Computed values

ordered Sn₀.₂Si₀.₃Ge₀.₅ (space group Cm, No. 8), (100) in-plane biaxial strain of -1.2% by PBE (remark: doubtful) -> density of states within about 0.2 eV of the Fermi level 0.025 states/eV per atom
Nb2VN3 (space group P-3m1), at 3 GPa by LDA -> density of states within about 0.2 eV of the Fermi level 0.593 states/eV per atom
CuSe (space group P42/mmc) by optB88-vdW -> density of states within about 0.2 eV of the Fermi level 0.359 states/eV per atom, mean Fermi velocity 7.159 10⁵ m/s
Sn4SiGe3 (space group P3m1), +1.5% biaxial strain in the (0001) plane by PBEsol -> density of states within about 0.2 eV of the Fermi level 0.107 states/eV per atom, energy relative to the unstrained cell 3.801 meV/atom, mean in-plane stress, positive in tension 1.565 GPa
CoPt₂Cu (space group R-3m, No. 166) by PBEsol (remark: doubtful) -> density of states within about 0.2 eV of the Fermi level 0.861 states/eV per atom, mean Fermi velocity 4.247 10⁵ m/s, spin polarisation near the Fermi level -56.14 %, largest spin moment on one atom 1.857 μB
Cr2AlC MAX phase (space group P63/mmc), at 3 GPa by PBEsol -> density of states within about 0.2 eV of the Fermi level 0.790 states/eV per atom
TiVO4 (space group I-4m2), +2.25% biaxial strain in the (110) plane by PBEsol -> density of states within about 0.2 eV of the Fermi level 0.537 states/eV per atom, spin polarisation near the Fermi level 91.80 %, largest spin moment on one atom 0.939 μB, energy relative to the unstrained cell 6.585 meV/atom, mean in-plane stress, positive in tension 4.415 GPa
In₂Cu (space group Fm-3m, No. 225) by PBE -> density of states within about 0.2 eV of the Fermi level 0.337 states/eV per atom, mean Fermi velocity 12.70 10⁵ m/s, shear modulus (Hill average) 27.85 GPa, Young's modulus (Hill average) 72.43 GPa, elastic constant C11 97.78 GPa, elastic constant C12 41.79 GPa